First-principles data

hexagonal PdBi (P63/mmc, hexagonal), neutral vacant palladium site (Va_Pd), 32 atoms per supercell by r²SCAN -> N(E) within ~0.4 eV of EF 0.465 states/eV per atom
rhombohedral SbBr3 (R-3, rhombohedral), free-standing 2D crystal, 2 ML by LDA -> valence band maximum below the vacuum level 7.08 eV
trigonal AlGaNP (P3m1, trigonal), neutral vacant gallium site (Va_Ga) (next to 1 N and 3 P), biaxially strained by -1% in the (0001) plane (ordered-cell indices), supercell of 32 atoms by PBE (remark: doubtful: the moment doesn't fit the electron count, so bands are partly filled on this k-mesh) -> net magnetic moment of the simulation cell (spin only) 0.547 μB, max. atomic spin moment ms 0.116 μB
cubic In2FeS4 (Fd-3m, cubic) by MS2 -> net spin moment 0.57 Bohr magnetons per atom
kyanite (Al2SiO5), substitutional cadmium on the aluminum site (Cd_Al) (site 3 of 4), 1/8 substitution by r²SCAN -> net magnetic moment of the simulation cell (spin only) 1 μB, max. atomic spin moment ms 0.234 μB
orthorhombic WTa3N4 (Imm2, orthorhombic), (100) slab, thickness t = 5.8 Å by r²SCAN -> E_surf 2.94 J/m2
orthorhombic ScYB4 (Pmmm, orthorhombic) by r²SCAN -> volume 11.2 A^3/atom
SnGe2SiO8 (C2/m), Al substituting for Sn, 1 in 4 by LDA (remark: doubtful: it includes the strain energy of another functional's geometry) -> ΔE_sub -3.13 eV
α-Ga, (001) slab, thickness t = 7.0 Å by PBE -> E_surf 0.44 J/m2; vs measured: Ga (Cmce): mean surface energy 0.77 J/m² (293 K)
monoclinic SnBaS2 (P21/c, monoclinic), (010) slab, thickness t = 18.0 Å by PBE+D3 -> theoretical electronic band gap 1.74 eV; vs measured: bulk SnBaS2 (monoclinic, P21/c): band gap 2.4 eV
Ba2PbHfO6 (Fm-3m), Ta substituting for Pb, 1 in 4 by PET-MAD-S 1.6+D3(BJ) (machine-learned potential) -> ΔE_sub -7.88 eV
Bi2Mg2Ca, film, in (11-20) orientation,, ca. 10 Å thick, outermost bismuth exchanged for arsenic by LDA -> valence band maximum below the vacuum level 4.12 eV
monoclinic Al4As3P (Pm, monoclinic) by PBE -> mean P–neighbor distance (4 nearest neighbors) 2.424 Å, mean As–neighbor distance (4 nearest neighbors) 2.481 Å
monoclinic AlGa3As4 (Cm, monoclinic), neutral vacant gallium site (Va_Ga) (site 1 of 3), 32-atom supercell, referenced to the pure elements by SevenNet-l3i5 (machine-learned potential) -> defect formation enthalpy ΔHf 2.20 eV
L10 PtPd, neutral oxygen interstitial (O_i), 32 atoms per supercell by r2SCAN+D3(BJ)-ATM (remark: doubtful) -> N(E) within ~0.4 eV of EF 1.312 states/eV per atom
orthorhombic NiFeB (Ima2, orthorhombic) by MACE-MPA-0 (machine-learned potential) (remark: without LO-TO splitting) -> highest optical phonon frequency at Γ 486 cm^-1